With DD-PBE0, we obtain for Sc substituting for W in WAlO4 [C2/m] (1 in 6) a calculated energy separation between the highest filled and lowest empty states of 1.835 eV, a net spin magnetisation per cell of 1 Bohr magnetons and a highest spin magnetic moment among all atomic sites of 0.287 Bohr magnetons.
With PBEsol, we obtain for N substituting for S (next to 1 Ge) in Sr2ZnGe2OS6 [P-421m] (1 in 12) a calculated energy separation between the highest filled and lowest empty states of 0.872 eV.
With r2SCAN+rVV10, we obtain for a neutral Sb antisite on the Ga site (site 1 of 3) in In4Ga3Sb7 [#8] (42-atom supercell) a calculated energy separation between the highest filled and lowest empty states of 0.000 eV.
Calculations on a N dopant on an O site (site 5 of 6) in CdZn5O6 [#8] (16.7% N-doped) with LDA yield a calculated energy separation between the highest filled and lowest empty states of 0.000 eV.
Calculations on an O dopant on a F site (site 1 of 3) in CaPdF5 [#15] (10% O-doped) with HISS yield a calculated energy separation between the highest filled and lowest empty states of 3.035 eV, a net spin magnetisation per cell of 1 Bohr magnetons and a highest spin magnetic moment among all atomic sites of 0.696 Bohr magnetons.
Calculations on a Bi dopant on a Ge site (next to 6 Te) in Sn2Ge4SeTe5 [#6] (substituted fraction x = 1/8) with PBEsol yield a calculated energy separation between the highest filled and lowest empty states of 0.000 eV.
Calculations on a Sn dopant on an As site in AsOF [#33] (substituted fraction x = 1/8) with GW (G0W0@r2SCAN) yield a calculated energy separation between the highest filled and lowest empty states of 2.983 eV.
Calculations on a neutral N interstitial in YScN2 [#160] (48-atom supercell) with AM05 yield a calculated energy separation between the highest filled and lowest empty states of 0.000 eV.